DFT results

interstitial O in amorphous In-Zn oxide (In:Zn = 5:1), charge -2, as an oxide ion, with O bonded to In at 2.12 Å, In at 2.15 Å, In at 2.21 Å, Zn at 2.46 Å, In at 2.48 Å
functional: r2SCAN meta-GGA
remark: a learned potential made the glass
wavenumber of the highest harmonic normal mode of the defect in a frozen host: 514 cm^-1
net charge on that O (Bader partitioning): -1.29 e

interstitial O in amorphous In-Ga-Zn oxide (In:Ga:Zn = 1:1:2), charge -2, as an oxide ion, with O bonded to Ga at 1.82 Å, Zn at 1.89 Å, Zn at 1.98 Å
functional: r2SCAN meta-GGA
remark: a learned potential made the glass
wavenumber of the highest harmonic normal mode of the defect in a frozen host: 660 cm^-1
net charge on that O (Bader partitioning): -1.29 e